Q: What does r2SCAN give for the (110) surface of RaNbO3 [Pm-3m]?
A: The work function is 2.9 eV.

Q: What does learned potential, on a structure that it relaxed and DFT didn't give for Ni12In10SnBi3(0001) [R3m] (slab: large)?
A: The adsorption energy of C by a learned potential, on a structure that it relaxed and DFT didn't is 3.41 eV, the adsorption energy of CH3 by a learned potential, on a structure that it relaxed and DFT didn't is 0.69 eV and the adsorption energy of C less that of CH3 by a learned potential, on a structure that it relaxed and DFT didn't is 2.72 eV.